Simulation summary

As dangling bond with one As, one Ga and one In back-bond, its As atom replaced by Se, near the interface of Al2O3 on As-terminated In0.5Ga0.5As(001), 0.9 Å deep in In0.5Ga0.5As, interface 1, top As-terminated In0.5Ga0.5As(001)/Al2O3 interface | HSE06 hybrid DFT (remark: one site in one model; a metastable level; includes a wider rearrangement of the stack; this method missed its lab check) | (-1/-2) charge transition level above the VBM of In0.5Ga0.5As 0.04 eV